Simulation summary

We ran r²SCAN+rVV10 on the ligand transfer F* + BCl3 → Cl* + BFCl2, which hands Cl to a top Al atom (originally bonded to 3 O and 3 F; already with 2 Cl in place of as many F) on F-terminated α-Al$_2$O$_3$(0001) (15.3 F/nm²) (simulation cell with a 1.37 nm² cross-section parallel to the surface) (remark: a surface atom is also pulled from its site; the product has a lower form) and found that its new Cl–Al bond length in the product is 2.07 Å.